Simulation summary

r²SCAN+rVV10 predicts that the etch step *Hf + *OH + HF(g) + H2O(g) → *Hf-F + H2O(g) + H2O(g) (HF turning OH into H2O, with H2O as the proton's relay) on aminated monoclinic HfO2(001), with 3.8 bridging NH2 and 3.8 bridging OH per nm² (1.06 nm² cell) (remark: the path doesn't form the gaseous product; the surface is metastable, as it has a lower form) has a ΔE_ZPE for the barrier measured from the adsorbed state of -0.10 eV and a ZPVE correction to the saddle-point energy relative to isolated reactants of 0.08 eV.
DFT-HSE06 predicts that oxygen interstitial defect in a-Ga-Zn-O, Ga/Zn = 2/1 (remark: a learned potential made the glass; not checked against measurements; it may sooner change its charge at most sites; a lower hop is often missed) has a standard deviation over sites of the lowest single-hop barrier (charge 0, the O-O bond passes to another pair of O) of 0.23 eV.
LAK on r²SCAN geometries predicts that a Ga atom (bonded to 5 O; 3.49 Å from the defect) at an O vacancy with one H 2.9 Å away (charge -1; as H on metal; the missing O was bonded to 3 In; the metals nearest to the vacant site are In at 1.9 Å, In at 1.9 Å, In at 2.0 Å, Zn at 2.9 Å and Ga at 3.5 Å) in amorphous InGaZnO4 (cooled at 3 K/ps) (remark: such values missed their lab check; a learned potential made the glass; metals trap two of the electrons, and in HSE06 such forms are almost never as stable as charge +1; includes a lasting rearrangement of the glass) has a ⁷¹Ga NMR quadrupolar coupling parameter C_Q of -21.3 MHz.
LAK ΔSCF on r²SCAN geometries gives an In atom (with a share of the trapped electrons; neighbours O at 2.14, 2.27, 2.34 and 2.42 Å; nearest metal Zn at 2.84 Å; 1.57 Å from the defect) at an O vacancy with one H 2.5 Å away (charge -1; as H on metal; the missing O was bonded to 2 In and 2 Zn; the metals nearest to the vacant site are In at 1.6 Å, In at 1.9 Å, In at 2.5 Å, Zn at 2.5 Å and Zn at 2.8 Å) in amorphous 5:1:6 indium-gallium-zinc oxide (remark: not checked against measurements; a learned potential made the glass; it may ionize in a larger cell; metals trap two of the electrons, and in HSE06 such forms are almost never as stable as charge +1; includes a lasting rearrangement of the glass; without the cell's charged background, about 0.2 eV higher per unit of positive charge) a XPS chemical shift ΔEb of the In 3d level relative to its mean in the defect-free film of -0.02 eV.
PBEsol ΔSCF on r²SCAN+rVV10 geometries gives a C atom (in a molecule with no bond to the surface; bonded to H and 2 N) of intact adsorbed imidazole on Si(100)-(2×1):H,OH with one of each on every dimer and all OH along the same edge of the row (adsorbed at an areal density of 0.85/nm²) (remark: the surface is metastable, as it has a lower form) a C 1s binding energy (referenced to the vacuum level of the adsorbate-free surface, calibrated to one measured line) of 291.46 eV.
DFT-PBEsol predicts that the band of the antisymmetric C-H stretch of CH3 bonded to Si (6 modes per cell) at the reacting site before the step O-SiMe3* + SiCl4 → O-SiCl3* + SiMe3Cl (earlier: SiMe3(NMe2) binds at O-H and loses NMe2 as HNMe2) on hydroxylated α-cristobalite SiO₂(101) (single silanols, 4.9 OH/nm²) (A_cell = 1.6 nm²) (remark: not checked against measurements) has a surface-normal component of the infrared intensity per cell of 7.8 km/mol.
DFT-PBEsol gives the polar Pca2₁ phase of Hf₀.₅Zr₀.₅O₂ with 6.25 cat.% La and 6.25 cat.% Ta (uniform switching through the tetragonal structure, (001) film, ε_biax = -2%, one quasirandom Hf₁₄Zr₁₄La₂Ta₂O₆₄ cell) (remark: the same calculation in r2SCAN+rVV10 missed its lab check; real films switch at far lower fields) an intrinsic switching field from the maximum slope of the energy path, forward of 9.9 MV/cm and an Ec (intrinsic, max. path slope, backward) of 10.6 MV/cm.
HISS predicts that interstitial O near the Ge(001)/HfO₂ interface (0.5 Å into the Ge from interface 1, the upper (001) face of Ge against HfO2, bonded to 2 Ge at charge +2, bonded to 1 Ge + 1 Hf at charge -2) (remark: one site in one model; a metastable level in HSE06; the defect moves or rebonds away from this site; its depth differs with its charge; the same calculation in HSE06 missed its lab check) has a (-1/-2) charge transition level above the Ge VBM of 0.48 eV.
harmonic transition-state theory on rev-vdW-DF2 gives the dissociation of adsorbed CH₃OH into CH₂OH* and H* on Ru(0001) bearing 1.3 hexafluoroacetylacetonate per nm² (1.59 nm² cell, hfac: hexafluoroacetylacetonate) (remark: this method missed its lab check on clean surfaces' barriers) a log10 k_fwd (s⁻¹) at 200 °C of 5.6, a log10 k_fwd (s⁻¹) at 300 °C of 6.7, a log10 k_fwd (s⁻¹) at 400 °C of 7.5 and a log10 of the reverse rate constant in s⁻¹ at 300 °C, per site at unit coverages of 4.6.
DFT-PBEsol predicts that a monolayer of HfOF₂ isostructural with NbOI₂ (nonpolar reference, fully relaxed) (remark: not checked against measurements; it has no polar well) has a relative energy vs. the polar state of 0.0 meV per 8-atom cell.
r²SCAN+rVV10 gives I adsorbed on clean Ir(100), coverage 0.9 nm⁻² (A = 1.18 nm² per surface cell) (remark: this method missed its lab check on level shifts) a vacuum level relative to the Fermi level of 5.22 eV and a Δφ vs. the unmodified surface of -0.51 eV.
optB86b-vdW on r²SCAN geometries predicts that Ag diffusion via vacancies in NiSi₂ (Fm-3m, cubic) (occupying the Si lattice site, associated with a missing Si atom) (remark: the same calculation in r2SCAN missed its lab check; an upper bound) has an activation energy of diffusion at a fixed vacancy concentration of 1.37 eV.
HSE06-D3(BJ)//r²SCAN+rVV10 gives the reaction SiH2Cl2(g) + H* → SiH2Cl* + HCl(g) (exchange with a surface group; the molecule's Cl atom bonds to the surface group's H atom, and the rest of the molecule stays on the surface) at a surface N adatom on H-terminated GaN(0001)-(2×2) with N adatoms (lateral cell area of 1.05 nm²) (remark: not checked against measurements; a higher saddle may lie on the way; the saddle covers only a later part of the step; the saddle covers only part of the step; the saddle may be that of another motion) an activation energy of the reverse reaction starting from the adsorbed products of 0.02 eV.
PBEsol on HSE06 geometries predicts that the Ti_Ga–v_Ga center in monoclinic Ga₂O₃ (charge +1, spin 1/2, on the Ga site with 4 O at a mean 1.84 Å and the Ga site with 4 O at a mean 1.84 Å, about C2 symmetry, nucleus: O with 2 Ga at 1.98 to 1.99 Å, with the most spin, mean of 2 alike) (remark: the ground state is unsure; may be spin-contaminated) has a ¹⁷O Fermi contact term of -24.7 MHz, a ¹⁷O dipolar hyperfine coupling T (A∥ = a_iso + 2T) of -116 MHz, a CQ(¹⁷O) of -11.9 MHz and a ∫(ρ↑ − ρ↓) dV over the atom's Voronoi cell of 0.805 electrons.
DFT-PBEsol predicts that the band of the bend of OH bonded to two Al (2 modes per cell) at the reacting site before the step O-H* + O-Hf(OH)3* → (O)2Hf(OH)2* + H2O (earlier: HfCl4 binds at O-H and loses Cl as HCl, then H2O replaces the grafted group's Cl with OH, releasing HCl (three times)) on hydroxylated α-Al₂O₃(0001) surface with 15.3 bridging OH groups per nm² (A_cell = 1.4 nm²) (remark: not checked against measurements; rough, from few k-points) has an IIR per cell (in-plane, x + y) of 560 km/mol.
rev-vdW-DF2 predicts that subsurface P interstitial at the Sc-terminated ScSi(010) surface (axes c < a < b, 1.7 P atoms/nm², most stable site 2.15–4.3 Å below the surface) (remark: this method missed its lab check on pure metals) has an energy of absorption per P atom from PH₃ gas with release of 3/2 H₂ gas (negative if exothermic) of 0.94 eV and an energy relative to the P adatom of 2.90 eV.